DFT results

compound, case, method, remark, ⁷¹Ga quadrupolar coupling constant C_Q [MHz]
amorphous InGaZnO₄ quenched at 3 K/ps, "Ga atom (bonded to 4 O at 1.81 to 1.85 Å), quenched sample no. 8, free of defects", r²SCAN with semicore states, "such values missed their lab check; a learned potential made the glass; the sign means little, as η is near 1", 9.4